Calculated properties

melt-quenched amorphous Si0.61Al0.39O1.8
functional: r2SCAN+rVV10
remark: a learned potential made the glass
mean Born charge of Al: 2.67 e
mean Born charge of O: -1.64 e
mean Born charge of Si: 3.15 e

melt-quenched amorphous Sn0.49In0.35Ge0.16O1.82
functional: r2SCAN+rVV10
remark: a learned potential made the glass
harmonic c_V at 500 K: 0.451 J/(g K)
harmonic c_V at 600 K: 0.467 J/(g K)

melt-quenched amorphous TiTeOx (Ti:Te = 57:43)
functional: r2SCAN+rVV10
remark: a learned potential made the glass; this method failed its lab check; its conductivities tend to be low
Allen–Feldman (AF) thermal conductivity at room temperature: 0.749 W m⁻¹ K⁻¹
thermal diffusivity D at room temperature: 0.324 mm²/s

melt-quenched amorphous lanthanum hafnium oxynitride (La0.58Hf0.42O1.041N0.446)
functional: r2SCAN+rVV10
remark: a learned potential made the glass; this method failed its lab check; its conductivities tend to be low
thermal conductivity at 600 K from Allen-Feldman theory: 0.813 W m⁻¹ K⁻¹

amorphous P10Se60Te30
functional: r2SCAN+rVV10
remark: a learned potential made the glass; this method failed its lab check; its conductivities tend to be low
thermal conductivity at 600 K from Allen-Feldman theory: 0.133 W m⁻¹ K⁻¹

melt-quenched amorphous Se0.91Sb0.09
functional: r2SCAN+rVV10
remark: a learned potential made the glass
material density: 4.45 g/cc

amorphous Si74C13N13 at 2.398 g/cm³
functional: r2SCAN+rVV10
remark: a learned potential made the glass
elastic modulus: 140.366 GPa
bond length (mean): 2.139 Å
energy of formation from the elements: 0.025 eV atom⁻¹
pressure (p): -4.789 GPa

melt-quenched amorphous Te0.39Ge0.28Sb0.27Se0.06
functional: r2SCAN+rVV10
remark: a learned potential made the glass; this method failed its lab check; its conductivities tend to be low
thermal conductivity at 600 K from Allen-Feldman theory: 0.166 W m⁻¹ K⁻¹

melt-quenched amorphous HfSiZrOx (Hf:Si:Zr = 65:30:5)
functional: r2SCAN+rVV10
remark: a learned potential made the glass
material density: 7.059 g/cc
elastic modulus: 115.643 GPa
average number of nearest neighbors per cation: 5.655
bond length (mean): 2.009 Å
energy of formation from the elements: -3.463 eV atom⁻¹

melt-quenched amorphous Si0.76B0.24Ox
functional: r2SCAN with HSE06's shift
remark: a learned potential made the glass
calculated E_g (Tauc): 8.233 eV
refractive index at 633 nm: 1.467

melt-quenched amorphous Se0.83Ge0.17
functional: r2SCAN+D3
remark: a learned potential made the glass
calculated energy gap excluding band tails: 1.696 eV

a-Zr0.67Co0.33
functional: r2SCAN
remark: a learned potential made the glass
material density: 7.17 g/cc

melt-quenched amorphous titanium-oxygen (33.3 at.% Ti and 66.7 at.% O), substitutional Zr impurity at the Ti site
functional: HSE06
remark: this method missed its lab check; a learned potential made the glass
1σ site-to-site variation in the vertical trap level above E_V, charge state change +1 to 0: 0.28 eV

melt-quenched amorphous silicon aluminum zirconium strontium oxynitride (Si0.42Al0.23Zr0.23Sr0.12O0.81N0.637)
functional: r2SCAN+rVV10
remark: a learned potential made the glass
mean Born charge of Al: 2.76 e
mean Born charge of N: -2.49 e
mean Born charge of O: -2.12 e
mean Born charge of Si: 3.18 e
mean Born charge of Sr: 2.60 e
mean Born charge of Zr: 4.39 e

melt-quenched amorphous gallium-oxygen (40 at.% Ga and 60 at.% O), substitutional Ca impurity at the Ga site, site average
functional: HSE06
remark: this method missed its lab check; a learned potential made the glass
vertical trap level above the valence band edge for q = 0 → -1: 2.67 eV
E_CBM − ε_vert(0→-1): 1.06 eV

a-W0.51Ti0.49
functional: r2SCAN
remark: a learned potential made the glass; some cells are partly ordered
300 K resistivity by the Kubo-Greenwood (KG) method: 154 μΩ·cm